Computed values

Yb2PdPt5 (I4/mmm) | r²SCAN | volume 16.9 Å³ per atom
tetragonal Ga4Ge2SSe (I-4) | HSE | volume 23.2 Å³ per atom
Sr2PtNiO6 (R-3) | PET-OMAD-S (machine-learned potential) | volume 11.5 Å³ per atom
ScPd4ZnInGa (Immm) | MACE-MPA-0 (machine-learned potential) (remark: doubtful: it relaxed to a cell whose proportions differ from the given one's by over 8%) | volume 16.3 Å³ per atom
orthorhombic Br2ITi (Ama2) | DFT-LDA | volume 27.7 Å³ per atom
monoclinic Mo2Ti2V3 (C2/m) | HSE | volume 14.6 Å³ per atom
CsLi5Bi2 (P3m1) | DFT-LDA | volume 26.6 Å³ per atom
Ba2Pt2Ga3Pb (P1) | r²SCAN | volume 25.1 Å³ per atom
trigonal Ir2MgSn2 (P-3m1) | GGA-PBEsol | volume 18.6 Å³ per atom
Y3PdAl3Si2 (P-62m) | GGA-PBEsol | volume 18.9 Å³ per atom
hexagonal Mn3Sn (P63/mmc) | GGA-PBEsol | volume 13.2 Å³ per atom
tetragonal Ge3RuSr (I4mm) | GGA-PBEsol | volume 19.9 Å³ per atom